1. zero-bias junction of w-Al0.67Sc0.33N(0001) with Ti-terminated TiN(111) on both sides, 8 cation planes thick, ordered alloy with zigzag chains of the rarer cation, rock-salt TiN strained to fit the film, abrupt single-domain model, with Al in place of all the outermost cations at its top interface, polarized away from the top interface, at the interface that the polarization points toward: r2SCAN+rVV10 (remark: not checked against measurements; the electrode is strained by up to 5.6%) areal density of contacts between scandium in the film and titanium in the electrode 25.3 per nm², minimum distance between Sc in the film and Ti in the electrode 2.77 Å, interatomic distance averaged over Sc(film)···Ti(electrode) contacts 3.68 Å, areal density of contacts between aluminum in the film and titanium in the electrode 21.7 per nm², minimum distance between Al in the film and Ti in the electrode 3.00 Å, interatomic distance averaged over Al(film)···Ti(electrode) contacts 3.02 Å